DFT results

hydroxylated anatase TiO2(001), with 4.7 terminal OH per nm², reaction O-H* + SiH2Cl2 → O-SiH2Cl* + HCl (first ligand exchange), 1.28 nm² cell
functional: r2SCAN+rVV10
remark: not checked against measurements; other bonds change too
reaction energy (from the separated reactants to the separated products): 0.11 eV